Q: What does DFT-PBE give for BaAl2PbO6 [R32] (remark: doubtful)?
A: The mean distance from the Pb site to its 3 nearest neighbours is 2.214 Å.